compound & symmetry & method & result \\
\hline
NiRuRh6 & P4/mmm & r²SCAN & elastic constant C11 433 GPa; elastic constant C12 197 GPa; elastic constant C13 194 GPa; elastic constant C33 426 GPa; elastic constant C44 189 GPa; elastic constant C66 207 GPa \\
Rb2H7P3O9 & P-1 & r²SCAN & elastic constant C45 1.8 GPa; elastic constant C46 -0.3 GPa; elastic constant C56 2.2 GPa \\
C14H14BrFO & P1 & r²SCAN+rVV10 & elastic constant C44 4.5 GPa; elastic constant C55 6.7 GPa; elastic constant C66 14.2 GPa; elastic constant C14 0.5 GPa; elastic constant C15 -1.4 GPa; elastic constant C16 3.8 GPa \\
SbSe & Imm2 & r²SCAN+rVV10 & elastic constant C11 95.8 GPa; elastic constant C12 6.1 GPa; elastic constant C13 37.7 GPa; elastic constant C22 42.8 GPa; elastic constant C23 1.6 GPa; elastic constant C33 49.0 GPa \\